First-principles data

At the r²SCAN level, PdIrGeSi in Cmmm shows a density of 11.23 g/cm³, a mean distance to the nearest neighbour of 2.557 Å, a lattice constant a of 5.918 Å, a lattice constant b of 13.89 Å, a lattice constant c of 2.875 Å and a mean distance from the Pd site to its 13 nearest neighbours of 2.797 Å.
According to r²SCAN, trigonal Al₂AsSb in P3m1 (at 1.5 gigapascals) has a volume of 26 Å³/atom.